{"formula": "amorphous In-Zn-O with In:Zn = 1:3", "case": "Zn atom (neighbours O at 1.96, 1.96 and 2.08 Å; H at 1.67 Å; nearest metal Zn at 2.76 Å; 1.67 Å from the defect) at an O vacancy holding two H (charge +2; as one H on metal and a hydroxyl; the missing O was bonded to 1 In and 3 Zn; nearest metals Zn at 2.0 Å, Zn at 2.3 Å, Zn at 2.4 Å, In at 2.4 Å and Zn at 3.2 Å)", "xc": "r2SCAN", "remark": "such values missed their lab check; a learned potential made the glass", "⁶⁷Zn quadrupolar coupling constant C_Q [MHz]": 16.9, "electric field gradient asymmetry parameter": 0.06}
{"formula": "xenon–hafnium neutral-atom pair in isolation", "case": "most stable electronic state found", "xc": "scalar-relativistic r2SCAN", "energy spacing of the two most stable electronic configurations identified at an interatomic distance of 2.8 Å [eV]": 0.07, "energy spacing of the two most stable electronic configurations identified at an interatomic distance of 3 Å [eV]": 0.08, "energy spacing of the two most stable electronic configurations identified at an interatomic distance of 3.25 Å [eV]": 0.05, "energy spacing of the two most stable electronic configurations identified at an interatomic distance of 3.5 Å [eV]": 0.02}